Computed values

At the r2SCAN on r2SCAN+rVV10 geometries level, a surface Hf atom (bonded to 4 O and 2 H, and to Si of the adsorbate; 0.8 Å below the adsorbate-free surface's top heavy atom) beside intact adsorbed SiH4 on bare, unpassivated (001) surface of the monoclinic polymorph of HfO2 (θ = 0.95 nm⁻²) (remark: the surface is metastable, as it has a lower form; at best metastable, as a reacted form is lower; a bond of the surface opens) shows a ground-state q_Bader(Hf) of 2.45 e and a net Bader charge of the core-ionized hafnium atom, core-hole charge included of 2.54 e.
According to r²SCAN, a lanthanum–fluorine defect pair (La_Hf–F_O) in ordered Hf0.5Zr0.5O2 (Pc, no. 7) (polar orthorhombic polymorph, (001) planes occupied alternately by hafnium and zirconium, defect of net charge 0 at the oxygen position 2.04 to 2.13 Å from 2 Hf and 2.17 Å from 1 Zr) has a net Bader charge of one hafnium atom located 3.0 Å from the centre of the defect of 2.66 e, a net Bader charge of one oxygen atom located 3.2 Å from the centre of the defect of -1.35 e, an average Bader charge of 3 O atoms 3.3 Å from the defect center of -1.33 e, a net Bader charge of one zirconium atom located 3.3 Å from the centre of the defect of 2.65 e, a net Bader charge of one oxygen atom located 3.4 Å from the centre of the defect of -1.32 e and a net Bader charge of one oxygen atom located 3.7 Å from the centre of the defect of -1.32 e.